Ta5W4 [I4/mmm, no. 139], (110)-oriented surface, 6.8 Å thick layer by HISS (remark: doubtful: it includes the strain energy of another functional's geometry) → surface energy σ 3.31 J m-2